Simulation summary

* Al3InS6 in R3, on the lattice of Sc3InS6: HSE06 hybrid DFT computed smallest direct gap 2.002 eV
* ScTaO4 in C2/m: DSH computed smallest direct gap 7.301 eV
* MgCdSe2 in P21/m: vdW-DF-cx computed smallest direct gap 0.861 eV
* KCaAs in P4/nmm, tetragonal: evGW0@r2SCAN computed smallest direct gap 2.726 eV
* BaBi2Al2O7 in R32, rhombohedral, +1.5% biaxial strain in (0001), no Poisson relaxation: r2SCAN meta-GGA computed smallest direct gap 3.930 eV
* ordered Mg0.25Zn0.75Se in R3m, rhombohedral: CAM-B3LYP computed smallest direct gap 5.039 eV
* Ba4As2HBr in R-3m: HSE06 hybrid DFT computed smallest direct gap 1.951 eV
* ordered Mg0.5Cd0.5Te in R3m, rhombohedral: DD-r2SCANH computed smallest direct gap 2.547 eV